Calculated properties

* monoclinic Ag$_{2}$In$_{2}$TeSe$_{3}$ [C2]: r2SCAN+rVV10 shifted to the HSE06 gap theoretical onset above band gap 0.11 eV, onset of direct absorption at 10 per μm 2.25 eV, direct absorption at 589 nm 8.6 per μm, efficiency of an ideal solar cell 0.5 μm thick by direct absorption 27.9 %
* rhombohedral NaPaS$_{3}$ [R-3]: r2SCAN+rVV10 hole mass (in the ab plane) 3.6 m_e, hole mass (along c) 7.8 m_e